DFT results

Within r2SCAN, Li2WO4·H2O (Cc, No. 9) is found to have a net spin moment of 0.0 Bohr magnetons per atom.
ε-InSe (P-6m2, No. 187) was studied in r²SCAN+rVV10, where its net spin moment equals 0.0 Bohr magnetons per atom.
Within HSE06, YCuOS (P4/nmm, No. 129) is found to have a net spin moment of 0.0 Bohr magnetons per atom.
Within r²SCAN+rVV10, RbNa2As (Pmmn, No. 59) is found to have a net spin moment of 0.0 Bohr magnetons per atom.
Nd2GaIrO6 (P21/c, No. 14) was studied in r2SCAN (remark: 4f moments left out), where its net spin moment equals 0.0 Bohr magnetons per atom.
KSc4Zr4Nb2C9F2 (R-3m, No. 166) was studied in r2SCAN, where its net spin moment equals 0.0 Bohr magnetons per atom.
Y2TaGeC2 (P63/mmc, No. 194) was studied in r2SCAN, where its net spin moment equals 0.0 Bohr magnetons per atom.
Nd2Zn2SbAsO2 (P2/m, No. 10) was studied in HSE06 (remark: 4f moments left out), where its net spin moment equals 0.0 Bohr magnetons per atom.
MnGa3 (P42/mnm, No. 136) was studied in r2SCAN, where its net spin moment equals 0.0 Bohr magnetons per atom.
Within r2SCAN, FeCoBe2 (I4/mmm, No. 139) is found to have a net spin moment of 0.0 Bohr magnetons per atom.
NaCaMg4Cr4Si5O20(AsO4) (I-4c2) was studied in r²SCAN+U, where its net spin moment equals 0.0 Bohr magnetons per atom.
Pt4Cu5 (I4/mmm, No. 139) was studied in r2SCAN, where its net spin moment equals 0.0 Bohr magnetons per atom.
LiBa8Al12AsO24 (P-43m) was studied in r²SCANh, where its net spin moment equals 0.0 Bohr magnetons per atom.
Within r2SCAN, lonsdaleite Ge is found to have a net spin moment of 0.0 Bohr magnetons per atom.
Within HSE06, SiC (Cmc21, No. 36) is found to have a net spin moment of 0.0 Bohr magnetons per atom.
Bi4Cu4O4S5 (P2/m) was studied in r²SCAN+rVV10, where its net spin moment equals 0.0 Bohr magnetons per atom.
SrB2S4 (P4/nbm, No. 125) was studied in r2SCAN, where its net spin moment equals 0.0 Bohr magnetons per atom.
LaVO3 (Pnma, No. 62) was studied in r2SCAN, where its net spin moment equals 0.0 Bohr magnetons per atom.
Within r2SCAN, SrPtO3 (R-3) is found to have a net spin moment of 0.0 Bohr magnetons per atom.
Within r²SCAN+rVV10, CsZr3InBi4 (P6/mmm, No. 191) (remark: the magnetic order is undecided) is found to have a net spin moment of 0.1 Bohr magnetons per atom.
Cs2Sc2Te3S (P3m1) was studied in r²SCAN+rVV10, where its net spin moment equals 0.0 Bohr magnetons per atom.
NaSr6Ni8Ir2Zn3Si2 (P21/m) was studied in r²SCAN+rVV10, where its net spin moment equals 0.0 Bohr magnetons per atom.
Y2Bi12GeRuO24 (R-3, No. 148) was studied in r2SCAN, where its net spin moment equals 0.0 Bohr magnetons per atom.
Within r2SCAN, Ca2Pd3O8 (R-3m, No. 166) is found to have a net spin moment of 0.0 Bohr magnetons per atom.